DFT results

formula  symmetry  case  method  result
LaAuSTe  R$\bar{3}$m, No. 166  -  rev-vdW-DF2  density of states within about 0.2 eV of the Fermi energy 0.025 states/eV per atom
Li$_{2}$AgTaSeS$_{3}$  P1, No. 1  -  HSE06  theoretical VBM–CBM gap 0.68 eV
CsAl5S8  C2/m  -  r2SCAN  density 3.208 g/cm³; average nearest-neighbor distance ⟨d$_{NN}$⟩ 2.428 Å; unit-cell edge length a 17.89 Å; b-axis length 3.552 Å; cell length c 8.825 Å; lattice parameter β (conventional cell) 104.5 deg
Hg$_{3}$MgS$_{4}$  Amm2, No. 38  applied [001]–[010] shear of +2.4%  HSE06  theoretical direct gap E$_{g}$,dir 1.116 eV; E$_{strained}$ − E$_{unstrained}$ 1.234 meV atom⁻¹; stress in shear 0.651 GPa